## gaseous Mn2(CO)10⁺, doublet, rearranged, cation of: dimanganese decacarbonyl
ωB97X-D3(BJ) results
Hirshfeld charge on each Mn atom: -0.02 e
Hirshfeld spin population on each Mn atom: 0.34